First-principles data

| Compound | Space group | System | Method | O K-edge E_0 (first inflection, FCH) [eV] | Position of the first O K-edge XANES peak (full core hole) [eV] | Full-core-hole (FCH) O 1s photoabsorption cross section at the lowest-energy peak [Mb] | O K-edge XANES main peak position with a full core hole [eV] |
|---|---|---|---|---|---|---|---|
| Ba2TlTeO6 | Fm-3m | element: O, hole: whole | r2SCAN, with a whole hole | 529.3 | 531.2 | 0.601 | 534.1 |